AgO in C2/c, no. 15 | SOGGA11 | density of states N(E) averaged over approximately E_F ± 0.4 eV 0.241 states/eV per atom
FeIr3 in Pm-3m, no. 221, Mg on the Fe site, 1 of 8 replaced | AM05 | density of states N(E) averaged over approximately E_F ± 0.4 eV 1.199 states/eV per atom | spin polarisation of the electronic states near the Fermi level 16.60 % | maximum local spin moment 2.406 μB
Ba2LaTi2O7 in I4/mmm | r2SCAN | density of states N(E) averaged over approximately E_F ± 0.4 eV 0.299 states/eV per atom
Fe3Co4Ni5 in P2/m, no. 10, Cu on the Ni site (site 1 of 3), 1 of 10 replaced | PBEsol | density of states N(E) averaged over approximately E_F ± 0.4 eV 0.877 states/eV per atom | spin polarisation of the electronic states near the Fermi level -42.86 % | net spin magnetic moment per cell 34.04 μB | maximum local spin moment 2.729 μB
Ra2ScPtO6 in Fm-3m, no. 225, S on the O site, 1 of 24 replaced | HSE12s (remark: doubtful: the cell isn't fully relaxed) | density of states N(E) averaged over approximately E_F ± 0.4 eV 0.371 states/eV per atom
MnNiN2 in I-42d, Fe substituting for Ni, 1 in 8 | HSE12 | density of states N(E) averaged over approximately E_F ± 0.4 eV 0.351 states/eV per atom
Ba2Zn3Ga4Sn in P-4m2, neutral Ga vacancy (site 2 of 3), 30-atom cell | HSE06 | density of states N(E) averaged over approximately E_F ± 0.4 eV 0.299 states/eV per atom
AlB2 in P6/mmm, no. 191, O on the B site, 1 of 36 replaced | HSE06 | density of states N(E) averaged over approximately E_F ± 0.4 eV 0.091 states/eV per atom
Zr3Fe2Ir in P4/mmm, no. 123, Cu on the Ir site, 1 of 4 replaced | PBEsol | density of states N(E) averaged over approximately E_F ± 0.4 eV 0.702 states/eV per atom | spin polarisation of the electronic states near the Fermi level 22.38 % | net spin magnetic moment per cell 2.744 μB | maximum local spin moment 0.735 μB
Cu2VS4, P on the S site in a sheet, 1 of 16 replaced | vdW-DF-cx | density of states N(E) averaged over approximately E_F ± 0.4 eV 0.367 states/eV per atom
YPt2Al3 in P-3m1, no. 164, Zn on the Al site, 1 of 27 replaced | r2SCAN | density of states N(E) averaged over approximately E_F ± 0.4 eV 0.357 states/eV per atom
BaInTeO6 in P312, no. 149, neutral O vacancy, 27-atom supercell | HSE06 | density of states N(E) averaged over approximately E_F ± 0.4 eV 0.478 states/eV per atom